DFT results

| Formula | System | Functional | Remark | Shift of the conduction band edge on doping (aligned at the host's cores) [eV] | Spectral weight kept by the conduction band edge [%] | Share of the conduction band edge on Ge [%] | Spin splitting of the conduction band edge (minority minus majority) [eV] |
|---|---|---|---|---|---|---|---|
| InP (F-43m) with Ge on 3.7% of the P sites (7.3×10²⁰ cm⁻³) | periodic array of neutral dopants, at the undoped r2SCAN+rVV10 lattice, no spin-orbit coupling | LAK on r2SCAN geometries | not checked against measurements; its carriers are neither clearly free nor bound | 0.065 | 97 | 0.9 | 0.003 |